Within r2SCAN molecular dynamics, the recoil ejection of HfCl2 from the surface of initially bare monoclinic HfO2(-111), then modified (O replaced by 2 Cl: 5.3 per nm²) (kick along the outward normal to the group HfCl2 as a whole with ligands that it shared with its neighbours, which has 4 Hf-O and 2 Cl-Hf bonds to the surface and whose Hf lies 5.73 Å below the highest atom, 1.31 nm² cell at 0 K, one trajectory after a recoil of 19.99 eV, the departing fragment being the kicked atoms with any ligands that hung on them, less any that have broken away) (remark: may be off, as the trajectory didn't conserve energy well) is found to have a Δz_frag at t = 131.86 fs of 3.51 Å, a Δz_frag at t = 165.13 fs of 4.01 Å, a Δz_frag at t = 204.48 fs of 4.54 Å, a Δz_frag at t = 243.48 fs of 5.02 Å, a Δz_frag at t = 282.48 fs of 5.51 Å and a Δz_frag at t = 321.48 fs of 6.01 Å.
The recoil ejection of GaF from the surface of reconstructed OH-terminated amorphous InGaZnO₄ surface with 0.9 HF/nm² added (13.96 eV kick of the GaF group as a whole away from the surface along its normal, attached through 4 Ga-O bonds, Ga 1.70 Å below the topmost atom, 1.16 nm² cell at 0 K, one trajectory, fragment = kicked atoms with any co-departing ligands, minus dropped ones) was studied in r2SCAN molecular dynamics (remark: a learned potential made the glass), where its Δz_frag at t = 95.8 fs equals 3.51 Å, its Δz_frag at t = 122.51 fs equals 4.02 Å, its Δz_frag at t = 148.01 fs equals 4.53 Å, its Δz_frag at t = 170.51 fs equals 5.01 Å and its Δz_frag at t = 196.01 fs equals 5.51 Å.